First-principles data

We ran HSE06 on interstitial N near the interface of SiO2 on Si3N4 (1.1 Å into the amorphous SiO2 from interface 2, bonded to 1 N + 1 Si at charge +1, bonded to 3 Si at charge -3) (remark: one site in one model; a metastable level; its depth differs with its charge; this method missed its lab check; includes rebonding) and found that its vertical level above valence band of amorphous Si3N4 (charge +1 to 0) is 2.46 eV, its relaxation energy after the vertical transition (charge +1 to 0) is 1.68 eV and its mass-weighted displacement ΔQ between the charge states (+1/0) is 18.7 amu^½ Å.